According to PBEsol, Ga substituting for Cu in La2CuO4 [Cmce] (1 in 4) has an energy of substitution of -2.29 eV.
At the LDA level, the Si(As) defect (next to 6 Zr) in ordered Hf0.5Zr0.5Sb0.5As0.5 [#164] (1/8 substitution) shows a density of states within about 0.4 eV of the Fermi energy of 0.356 states/eV per atom.
At the r2SCAN level, AuNiAg2 [#65] shows a bulk modulus B_0 of 136 GPa.
At the HSE06 level, the Mn(Cu) defect in Al9Cu2Pt4 [#2] (1/4 substitution) shows an energy of substitution of 1.70 eV.